First-principles data

## α-cristobalite SiO2(101) with 4.9 single silanols per nm², band of the O-H stretch of hydrogen-bonded OH bonded to Si (one mode per cell) at the reacting site after the step O-SiMe3* + AlCl3 → O-AlCl2* + SiMe3Cl (earlier: SiMe3(NMe2) binds at O-H and loses NMe2 as HNMe2), 1.6 nm² cell
r2SCAN+rVV10 results
remark: the product may have lower forms
average interatomic distance in the bonds that stretch: 0.971 Å
Cartesian force constant of the bonded pair projected onto the bond axis: 44.5 eV/Å²
H···Cl hydrogen bond distance: 2.25 Å